First-principles data

[DFT-PBEsol] LiNaO [P4/nmm]: ΔE_f = -1.3 eV per atom
[DFT (r2SCAN)] trigonal CaLaAu₂As₂ [P3̄m1]: ΔE_f = -1.1 eV per atom
[DFT (r2SCAN)] rhombohedral Ge₃Sn₁₁ [R3m]: ΔE_f = 0.0 eV per atom
[DFT (LDA)] tetragonal BaZn₂GeAl [I4mm]: ΔE_f = -0.3 eV per atom
[PET-OMAD-S (machine-learned potential)] tetragonal BaPtGa₃ [I4mm]: ΔE_f = -0.7 eV per atom
[RPA@r²SCAN] hexagonal V₄C₂PS [P6̄m2]: ΔE_f = -0.8 eV per atom
[PET-OMat-S (machine-learned potential)] rhombohedral Ti₂IrNi₃ [R3̄m]: ΔE_f = -0.5 eV per atom
[vdW-DF2] rhombohedral RhSc₂AlS₆ [R3̄]: ΔE_f = -1.4 eV per atom
[MS-PBEl] Cu3Au-type Mn₃Ge (remark: doubtful): ΔE_f = -0.1 eV per atom
[DFT (LDA)] monoclinic Bi₃SbTe₆ [Pm]: ΔE_f = -0.2 eV per atom
[MS1] tetragonal Pt₂AuIn [P4/mmm]: ΔE_f = -0.3 eV per atom
[DFT (LDA)] tetragonal AgCu₈ [I4/mmm] (remark: doubtful: it includes the strain energy of another functional's geometry): ΔE_f = 0.1 eV per atom
[hybrid DFT (HSE06)] rhombohedral PbSnSSe [R3m]: ΔE_f = -0.5 eV per atom
[r²SCAN+D3(BJ)] tetragonal Ga₂AlP₂As [I4̄m2]: ΔE_f = -0.6 eV per atom
[OFR2] cubic Zn₂Si [Fm3̄m]: ΔE_f = 0.1 eV per atom
[MACE-MPA-0 (machine-learned potential)] rhombohedral Mg₃Ga₂O₆ [R3m]: ΔE_f = -2.4 eV per atom
[vdW-DF2] tetragonal Sc₄HfNbCo₆ [I4/mmm] (remark: doubtful: it includes the strain energy of another functional's geometry): ΔE_f = -0.4 eV per atom
[DFT (LDA)] tetragonal ScNb₂Ru₃ [P4/mmm] (remark: doubtful: it includes the strain energy of another functional's geometry): ΔE_f = -0.4 eV per atom
[DFT (r2SCAN)] tetragonal Ta₄TiW₅ [P4/mmm]: ΔE_f = 0.0 eV per atom
[rVV10] ZnPSe3 [R-3]: ΔE_f = -0.3 eV per atom
[BEEF-vdW] Hg3Zn2Te5 [I-4m2]: ΔE_f = -0.2 eV per atom
[DFT (r2SCAN)] tetragonal CsCuGe₂ [P4₂/mmc]: ΔE_f = 0.4 eV per atom
[DFT (r2SCAN)] tetragonal BaCaCu [P4/nmm]: ΔE_f = 0.0 eV per atom
[DFT (LDA)] monoclinic ordered Ge₀.₅Sn₀.₅SSe [Pm] (remark: doubtful: it includes the strain energy of another functional's geometry): ΔE_f = -0.3 eV per atom